aqueous-phase reaction of [Co(H₂PO₄)(H₂O)₅]⁺ with H₂PO₄⁻ giving [Co(H₂PO₄)₂(H₂O)₄] + H₂O, ligand, in any protonation state: phosphate
functional: ωB97M-V/SMD//B3LYP-D4 with 12 explicit outer waters
remark: this method missed its lab check; the method's mean absolute error on like measurements is 1.8 log units
base-10 logarithm of the binding constant K at 25 °C: 1.5
ΔG°_rxn(25 °C): -8.4 kJ mol⁻¹

ligand exchange reaction [Ga(H₂O)₆]³⁺ + CH₂N₅⁻ → [Ga(CH₃N₅)(OH)(H₂O)₄]²⁺ + H₂O in water, ligand, in any protonation state: 5-aminotetrazolate
functional: DLPNO-CCSD(T)/CBS//B3LYP-D4 plus ωB97M-V/SMD solvation with no outer waters
remark: the same calculation in ωB97M-V/SMD missed its lab check; the method's mean absolute error on like measurements is 9.5 log units
base-10 logarithm of the binding constant K at 25 °C: 14.3

the aqueous equilibrium [Cu(H2O)6]²⁺ + CH3S⁻ ⇌ [Cu(CH3S)(H2O)4]⁺ + 2 H2O, ligand, in any protonation state: methanethiolate
functional: r2SCAN-D4/SMD//B3LYP-D4 with no outer waters
remark: the same calculation in ωB97M-V/SMD missed its lab check; the method's mean absolute error on like measurements is 8.8 log units
base-10 logarithm of the binding constant K at 25 °C: 24.5

ligand-exchange equilibrium [Fe(H₂O)₆]³⁺ + C₅HF₆O₂⁻ ⇄ [Fe(C₅HF₆O₂)(H₂O)₄]²⁺ + 2 H₂O in aqueous medium, ligand, in any protonation state: hexafluoroacetylacetonate
functional: PBE0-D3(BJ)/SMD//B3LYP-D4 with no outer waters
remark: the same calculation in ωB97M-V/SMD missed its lab check; the method's mean absolute error on like measurements is 8.8 log units
base-10 logarithm of the binding constant K at 25 °C: 13.0